Q: What does DFT (PBEsol) give for a neutral missing B atom in CrGaB2O6 in R-3 (40-atom cell, from the pure elements)?
A: The formation energy is 6.5 eV.

Q: What does mBEEF give for a neutral Mg vacancy in Mg2Pt5Cu in I4/mmm (32-atom cell, from the pure elements) (remark: doubtful: it includes the strain energy of another functional's geometry)?
A: The formation energy is 3.7 eV.

Q: What does PET-MAD-S 1.6 (machine-learned potential) give for a neutral missing vanadium atom (16-fold site) in V5Cr in P63/mmc (36-atom cell, V-rich)?
A: The formation energy is 4.6 eV.

Task: estimate the DFT (PBEsol) result for a neutral missing W atom in VWIr2 in P4/mmm (32-atom cell, from the pure elements).
Answer: formation energy 2.9 eV